Simulation summary

RuOF₄(ads) → RuF₄(ads) + O(ads) on Ru(0001) at a H precoverage of 11.8 nm⁻², slab area 1.02 × 10⁻¹⁴ cm² per cell | rev-vdW-DF2 | d(Ru–O) at the transition state for the bond being cleaved: 2.59 Å | magnitude of the TS imaginary frequency with the slab atoms held fixed: 95 cm^-1 | net atomic Bader charges summed over the adsorbate in the transition state: -1.61 e | E_ZPE(TS) − E_ZPE(IS): -0.03 eV